Q: What does OFR2 give for kesterite CdAg₂SnS₄?
A: The calculated smallest direct gap is 0.488 eV.